LuHf2B2N2 (space group R-3m); optB86b-vdW; cell volume per atom 11 Å3/atom